Computed values

RhPtZnGa (Pmmm) by HSE06 → lowest zone-center optical phonon frequency (negative if imaginary) 116.4 cm-1
InGa2P2As (I-4m2) by optB88-vdW → calculated minimum direct band gap 0.417 eV